Computed values

When Sn3Pt3ScLu2Li3 (space group No. 44) (in the Li3Lu2ScPt3Ge3 lattice) is calculated with r²SCAN, the mean NN distance is 2.726 Å and the mean first-shell distance at the Sn site is 2.838 Å.
When Sn3NiRe2 (space group No. 65) is calculated with r²SCAN, the volume per atom is 19.3 Å³/atom.
We ran RS-DDH on TlLi2AsBr6 (space group No. 148) and found that its calculated Eg^dir is 3.826 eV.
We ran r2SCAN+D3(BJ) on Na2SnO3 (space group C2/c) (remark: without LO-TO splitting) and found that its top zone-centre optical mode is 700 cm^-1.
We ran r²SCAN on NbTiSi3C5 (space group No. 156) and found that its lowest zone-centre optic mode frequency (negative when imaginary) is 53.79 cm^-1.
When Cd6S3SeTe2 (space group P3m1) is calculated with PBEsol (remark: without LO-TO splitting), the top zone-centre optical mode is 286 cm^-1.
We ran HSE06 on Ac4N2Se3 (space group No. 12) (in the Ac4N2S3 lattice) (remark: without LO-TO splitting) and found that its top zone-centre optical mode is 553 cm^-1.
When Al2Mn3Fe (space group No. 123) is calculated with MS-PBEl, the magnetization M is 1.77 μ_B/atom.
We ran PET-OMAD-S (machine-learned potential) on SnPb (space group No. 51) and found that its volume per atom is 38.0 Å³/atom.
We ran HSE06 on VMo2Si6 (space group No. 21) (remark: doubtful: it includes the strain energy of another functional's geometry) and found that its E_form is -0.52 eV atom⁻¹.
We ran revTPSS on Ir2YLaB2N2 (space group No. 99) and found that its E_form is -1.14 eV atom⁻¹.
When Cs4Na2AsP (space group P-6m2) is calculated with HSE06 (remark: doubtful: it relaxed to a cell whose proportions differ from the given one's by over 8%), the calculated Eg^dir is 0.764 eV.